We ran r²SCAN+U on Mn2Si4O11 in P-1, #2 and found that its modulus of elasticity in shear is 51.5 GPa, its Young's modulus is 129 GPa, its Poisson's ratio σ is 0.25, its density ρ is 3.37 g cm⁻³, its bulk modulus is 80.5 GPa and its universal anisotropy factor AU is 1.2.
When Pd6Cu5S in Immm, #71 is calculated with r²SCAN, the mean atoms-in-molecules (AIM) basin volume for Pd is 15.3 Å^3, the mean atoms-in-molecules (AIM) basin volume for Cu is 11.2 Å^3 and the mean atoms-in-molecules (AIM) basin volume for S is 13.5 Å^3.
We ran r²SCAN on VIr2Zn in P4/mmm, #123 and found that its lightness (L*) is 81, its CIE 1976 a* coordinate is 3, its CIE b* is 3 and its C* is 4.
We ran r²SCAN + SOC on BaLaAuTe3 in P2_1/m, #11 and found that its energy separation of the spin-split valence bands is 0.00 meV, its spin-splitting parameter α of the valence band is 0.00 eV Å, its conduction band spin-splitting energy is 0.00 meV and its conduction band spin splitting parameter αc is 0.00 eV Å.
We ran r²SCAN on Ni9InGa2 in P4/mmm, #123 and found that its volume is 12 Å³/atom.
We ran r²SCAN on Sr8PdGa2 in C2/m, #12 and found that its formation energy from the elements is -0.3 eV atom⁻¹.
We ran HSE06 on C9H6BrClS in P2_1/c, #14 and found that its calculated bandgap is 4.0 eV.
We ran r²SCAN on Ba2RhAu3In4 in P-4m2, #115 and found that its ε2 at 3 eV excluding the intraband (Drude) term is 6.3 and its ε2 at 5 eV excluding the intraband (Drude) term is 5.6.